Task: estimate the PET-OMat-S (machine-learned potential) result for SnCdGe2As4 (Cm).
Answer: bulk modulus 26 GPa

Task: estimate the r2SCAN result for HfTaC2 (P4/mmm).
Answer: bulk modulus 297 GPa

Task: estimate the MACE-MPA-0 (machine-learned potential) result for C15 ErAl2.
Answer: bulk modulus 78 GPa

Q: What does PET-OMat-S (machine-learned potential) give for Mo1 Ni1 O6 Pb2 (Fm-3m)?
A: The bulk modulus is 139 GPa.